Simulation summary

Formula & Symmetry & Theory & Remark & Magnetization M [Bohr magnetons per atom] \\
\hline
LuBeAlO4 & Pnma & DFT-HSE06 & - & 0.0 \\
Ag$_2$Ge$_{13}$O$_{24}$ & No. 14 & DFT-PBEsol & - & 0.0 \\
Cu7Se4 & C2/m & DFT-r2SCAN & - & 0.0 \\
BiLiMg$_4$Te$_3$ & No. 160 & r²SCAN+rVV10 & - & 0.0 \\
vanadium dioxyfluoride & No. 152 & r²SCAN+U & - & 0.0 \\
NbOsTa$_2$W$_6$ & No. 123 & DFT-r2SCAN & - & 0.0 \\
AlAs$_2$CsS$_5$ & No. 1 & DFT-r2SCAN & - & 0.0 \\
Ti47VBeGe47 & Pm & DFT-r2SCAN & the magnetic order is undecided & 0.0 \\